We ran hybrid DFT (HSE06) on ZrCu3NaTe2S2 (Cmm2) and found that its K0 is 36 GPa.

We ran DFT (PBEsol) on Si4CGe3 (Cm) and found that its K0 is 95 GPa.

We ran DFT (PBEsol) on the Mo-Co-Al compound Mo3Co3Al2 (R32) and found that its K0 is 217 GPa.

We ran MACE-MPA-0 (machine-learned potential) on CaMnFeSi2 (I-4m2) and found that its K0 is 93 GPa.

When ordered In3Te0.5Se1.5S2 (P1) is calculated with PET-OMat-S (machine-learned potential), the K0 is 37 GPa.

We ran SevenNet-l3i5 (machine-learned potential) on AlBaP2O8 (P-3m1) and found that its K0 is 74 GPa.

We ran PET-OMat-S (machine-learned potential) on barium lead calcium telluride (BaPb3Ca4Te8) (I4/mmm) and found that its K0 is 36 GPa.

We ran hybrid DFT (HSE06) on Ag3K3SbAs (R3m) and found that its K0 is 21 GPa.

We ran hybrid DFT (HSE06) on ordered Sr0.5Ca0.5RhGe (P4mm) and found that its K0 is 41 GPa.

When rubidium sodium iridium bromide (Rb2NaIrBr6) (P-3m1) is calculated with PET-OMAD-S+D3(BJ) (machine-learned potential), the K0 is 13 GPa.

When ordered Cs0.5K0.5CaBi (P4mm) is calculated with hybrid DFT (HSE06), the K0 is 17 GPa.

We ran MACE-MPA-0 (machine-learned potential) on the Y-Ni-Al-Ga compound YNiAlGa (Cmc2_1) and found that its K0 is 81 GPa.

When the Pd-Ni compound Pd3Ni2 (C2/c) is calculated with DFT (PBEsol), the K0 is 208 GPa.

We ran rVV10 on niobium cobalt telluride (NbCoTe2) (P3m1) and found that its K0 is 49 GPa.

We ran DFT (PBEsol) on HgCu2SiS4 (I-42m) and found that its K0 is 85 GPa.

When ordered CuCNSe0.75S0.25 (R3m) is calculated with PET-OMat-S (machine-learned potential), the K0 is 43 GPa.